When NaSrScF6 (P-31c) is calculated with r²SCAN, the mean Bader effective charge Q$_B$ of Na is 0.90 e, the mean Bader effective charge Q$_B$ of Sr is 1.75 e, the mean Bader effective charge Q$_B$ of Sc is 2.24 e and the mean Bader effective charge Q$_B$ of F is -0.82 e.